HSE06@PBE gives hexagonal CaTe (space group P6_3/mmc) a calculated direct gap Eg,dir of 3.143 eV.